Computed values

With ωB97X-D3(BJ), we obtain for the encounter complex for gas-phase conversion of Al(C2H5)2(CH3) and Zn(C2H5)2 into Al(C2H5)3 and Zn(C2H5)(CH3) by ligand exchange (spin-zero state) an entropy at 298 K and 1 bar relative to the separated reactants of -193.6 J/(mol K) and a total Hirshfeld charge on the first reactant's atoms of -0.17 e.
With ωB97X-D3(BJ), we obtain for an intermediate of the gas-phase ligand exchange MgCp2 + AlCl3 → MgCpCl + AlCpCl2 (singlet, with both the old and the new bonds) an entropy at 298 K and 1 bar relative to the separated reactants of -159.8 J/(mol K), a Mg-Cl distance (additional bond between the two reactants) of 2.52 Å, a Mg-Cl Mayer bond order (additional bond between the two reactants) of 0.38 and a total Hirshfeld charge on the first reactant's atoms of 0.12 e.
Calculations on the reactant complex of the gas-phase insertion TaH3Cp2 + GeH2 → TaH2(GeH3)Cp2 (spin-zero state) with ωB97X-D3(BJ) yield an entropy at 298 K and 1 bar relative to the separated reactants of -157.6 J/(mol K) and a total Hirshfeld charge on the first reactant's atoms of 0.30 e.
Calculations on the reactant complex of the gas-phase protolysis MgCp2 + N2H4 → Mg(NH2NH)Cp + CpH (spin-zero state) with ωB97X-D3(BJ) yield an entropy at 298 K and 1 bar relative to the separated reactants of -137.3 J/(mol K) and a total Hirshfeld charge on the first reactant's atoms of -0.18 e.
Calculations on an intermediate in the gas-phase protonolysis reaction PtF6 + HI → PtF5I + HF (triplet, whose only reacting bonds are the old Pt-F and the new H-F) with ωB97X-D3(BJ) yield an entropy at 298 K and 1 bar relative to the separated reactants of -102.8 J/(mol K), a F-I distance (shorter additional bond between the two reactants) of 2.44 Å, a F-I Mayer bond order (shorter additional bond between the two reactants) of 0.31, a F-I distance (longer additional bond between the two reactants) of 2.46 Å, a F-I Mayer bond order (longer additional bond between the two reactants) of 0.29 and a F-H distance (additional bond between the two reactants) of 1.62 Å.
With ωB97X-D3(BJ), we obtain for the product complex of the gas-phase protolysis W((CH3)3CN)2(N(CH3)2)2 + HCOOH → W((CH3)3CN)2(N(CH3)2)(HCOO) + HN(CH3)2 (spin-zero state) an entropy at 298 K and 1 bar relative to the separated reactants of -198.5 J/(mol K) and a total Hirshfeld charge on the first reactant's atoms of 0.17 e.
With ωB97X-D3(BJ), we obtain for the product adduct in the gas-phase ligand-exchange reaction of W(CH3)6 with AlH3 to give WH(CH3)5 and AlH2(CH3) (spin-zero state) an entropy at 298 K and 1 bar relative to the separated reactants of -161.0 J/(mol K), a W-Al distance (additional bond between the two reactants) of 2.78 Å, a W-Al Mayer bond order (additional bond between the two reactants) of 0.48, a W-H distance (additional bond between the two reactants) of 1.83 Å, a W-H Mayer bond order (additional bond between the two reactants) of 0.53 and a total Hirshfeld charge on the first reactant's atoms of -0.12 e.
With ωB97X-D3(BJ), we obtain for the reactant complex of the gas-phase silylation Sc(N(CH3)2)3 + SiH4 → Sc(N(CH3)2)2(SiH3) + HN(CH3)2 (spin-zero state) an entropy at 298 K and 1 bar relative to the separated reactants of -136.1 J/(mol K), a Sc-H distance (additional bond between the two reactants) of 2.13 Å, a Sc-H Mayer bond order (additional bond between the two reactants) of 0.20, a N-Si distance (additional bond between the two reactants) of 2.66 Å, a N-Si Mayer bond order (additional bond between the two reactants) of 0.16 and a total Hirshfeld charge on the first reactant's atoms of -0.06 e.
Calculations on an intermediate of the gas-phase silylation Rh(EtCp)(cod) + SiH4 → Rh(SiH3)(cod) + EtCpH (singlet, whose only reacting bonds are the old Rh-C and the new Rh-Si; EtCpH: 1-ethylcyclopentadiene, cod: 1,5-cyclooctadiene) with ωB97X-D3(BJ) yield an entropy at 298 K and 1 bar relative to the separated reactants of -134.3 J/(mol K), a Rh-H distance (additional bond between the two reactants) of 1.55 Å, a Rh-H Mayer bond order (additional bond between the two reactants) of 0.72 and a total Hirshfeld charge on the first reactant's atoms of 0.20 e.
With ωB97X-D3(BJ), we obtain for an intermediate of the gas-phase abstraction RhCl3 + GeH3 → RhCl2 + GeH3Cl (doublet, before the old bond breaks but after the new one forms) (remark: a ground state's spin is unsure) an entropy at 298 K and 1 bar relative to the separated reactants of -146.4 J/(mol K).
Calculations on the reactant complex of the gas-phase oxygen transfer Ir(C2H4)(acac) + N2O → IrO(C2H4)(acac) + N2 (singlet; acac: acetylacetonate) with ωB97X-D3(BJ) yield an entropy at 298 K and 1 bar relative to the separated reactants of -163.2 J/(mol K), a Ir-N distance (shorter additional bond between the two reactants) of 1.94 Å, a Ir-N Mayer bond order (shorter additional bond between the two reactants) of 0.69, a Ir-N distance (longer additional bond between the two reactants) of 3.05 Å, a Ir-N Mayer bond order (longer additional bond between the two reactants) of 0.12 and a total Hirshfeld charge on the first reactant's atoms of -0.06 e.
With ωB97X-D3(BJ), we obtain for the reactant complex of the gas-phase protolysis Rh(CH2CHCHCH2)Cp + CH3C(O)OH → Rh(CH2CHCHCH2)(CH3C(O)O) + CpH (singlet) an entropy at 298 K and 1 bar relative to the separated reactants of -160.5 J/(mol K) and a total Hirshfeld charge on the first reactant's atoms of 0.05 e.
Calculations on the product complex of the gas-phase protolysis TaH2Cp2I + HI → TaHCp2I2 + H2 (spin-zero state) with ωB97X-D3(BJ) yield an entropy at 298 K and 1 bar relative to the separated reactants of -102.1 J/(mol K) and a total Hirshfeld charge on the first reactant's atoms of 0.26 e.
With ωB97X-D3(BJ), we obtain for the reactant complex of the gas-phase protolysis Si(CH3)3(N(CH3)2) + CH3C(O)OH → Si(CH3)3(OC(CH3)(O)) + HN(CH3)2 (spin-zero state) an entropy at 298 K and 1 bar relative to the separated reactants of -167.1 J/(mol K) and a total Hirshfeld charge on the first reactant's atoms of 0.11 e.
Calculations on the reactant complex of the gas-phase ligand exchange Ir(EtCp)(CO)2 + AlH3 → IrH(CO)2 + AlH2(EtCp) (spin-zero state) with ωB97X-D3(BJ) yield an entropy at 298 K and 1 bar relative to the separated reactants of -157.5 J/(mol K), a Ir-Al distance (additional bond between the two reactants) of 2.65 Å, a Ir-Al Mayer bond order (additional bond between the two reactants) of 0.47 and a total Hirshfeld charge on the first reactant's atoms of 0.42 e.
Calculations on the reactant complex of the gas-phase abstraction WOF4 + H → WOF3 + HF (doublet) with ωB97X-D3(BJ) yield an entropy at 298 K and 1 bar relative to the separated reactants of -49.8 J/(mol K).